formula	case	theory	remark	stable charge state in the p-type limit (EF at the top of the 4H-SiC valence band) [e]	defect charge state with the Fermi level at the conduction band edge of 4H-SiC [e]
C dangling bond (backed by three Si, a C adatom over a second-layer C) near the interface of SiO2 on the polar faces of 4H-SiC	0.4 Å into the amorphous SiO2 from interface 1, the Si face (0001) of 4H-SiC against SiO2	DFT-HSE06	one site in one model; shallow levels aren't counted	1	0.00